hexagonal Bi2FeY6 (space group P-62m, #189) (using the Y6FeSb2 cell parameters) was studied in r²SCAN, where its theoretical band gap equals 0.00 eV.